At the DD-PBE0 level, one added water molecule (whole or as two hydroxyls) in amorphous InGaZnO4 of low density (4.75 g/cm³) (at a site beside a void where it rests at charge 0 as two hydroxyls, with O bonded to Zn at 2.03 Å, Zn at 2.07 Å, In at 2.20 Å, and O bonded to Zn at 1.95 Å, In at 2.19 Å) (remark: a learned potential made the glass; not checked against measurements, and a related check on crystals missed; one site in one model; includes a lasting rearrangement of the glass) shows an energy as two hydroxyls less that as the whole molecule of -0.25 eV.